First-principles data

MACE-MPA-0 (machine-learned potential) gives Ti6TeSe5 (Cmm2) (remark: doubtful: it includes the strain energy of another functional's geometry) an E_f of -1.0 eV atom⁻¹.

BEEF-vdW predicts that MgMn2Rh3 (P4/mmm) (remark: doubtful: it includes the strain energy of another functional's geometry) has an E_f of -0.3 eV atom⁻¹.

DFT-PBEsol predicts that ordered CsCuS0.5Se0.5 (Amm2) has an E_f of -0.7 eV atom⁻¹.

vdW-DF-cx predicts that BiSbSSe2 (Pm) has an E_f of -0.3 eV atom⁻¹.

optPBE-vdW gives CeAgAs2 (P4/nmm) (remark: doubtful: it includes the strain energy of another functional's geometry) an E_f of -0.8 eV atom⁻¹.

PET-OMAD-S (machine-learned potential) predicts that CaPtPdGa2 (P4/nmm) has an E_f of -0.8 eV atom⁻¹.

r2SCAN+SOC predicts that Hf2ZrC2N (P3m1) (remark: doubtful: it includes the strain energy of another functional's geometry) has an E_f of -1.4 eV atom⁻¹.

MACE-MPA-0 (machine-learned potential) predicts that InAl4BP6 (Cm) has an E_f of -0.4 eV atom⁻¹.

DFT-r2SCAN gives Cu2HfS3 (P2_1/m) an E_f of -1.0 eV atom⁻¹.

PET-OMAD-S (machine-learned potential) gives Ba2CdP2 (Cmc21) an E_f of -0.9 eV atom⁻¹.

DFT-PBEsol predicts that CaMn2Bi2 (P2_1/m) (remark: not the ground state) has an E_f of 0.0 eV atom⁻¹.

MS0 predicts that InGa4AlSb6 (Cm) (remark: doubtful: it includes the strain energy of another functional's geometry) has an E_f of -0.1 eV atom⁻¹.